Calculated properties

reaction Mo(acac)3(g) + 9/2 O2(g) → Mo(s) + 15 CO(g) + 21/2 H2(g), acac: acetylacetonate
functional: ωB97M-V with measured sublimation enthalpies
remark: this method missed its lab check
ΔH(298 K) of reaction: -3.88 eV